We ran r²SCAN on As at the Σ3 (110) twist grain boundary in bcc Mo (one solute atom per 0.84 nm²) (remark: not checked against measurements) and found that its free-surface segregation energy from a substitutional site in bulk Mo (negative if bound) (solute left where the cleavage finds it) is -2.28 eV.